1. MgCdSe2 in No. 115: HSEsol magnetization M 0.00 μB per atom
2. Rh13Pt3 in No. 38: r2SCAN formation energy per atom -0.01 eV atom⁻¹
3. (1 1 0) LiMg2Ag2 surface in No. 63: r2SCAN work function 3.25 eV
4. ScNbGaC in P63mc: r2SCAN modulus of elasticity in shear 102 GPa, E-modulus 246 GPa